First-principles data

Y3SeS2 in #164, neutral N interstitial, 24-atom host supercell, chemical potentials taken from the elemental phases by LDA (remark: doubtful: it includes the strain energy of another functional's geometry) → E_f -1.25 eV
CaMgZn2Al2 in P-3m1, Ga substituting for Zn, 1 in 12 by PBEsol → energy of substitution -0.28 eV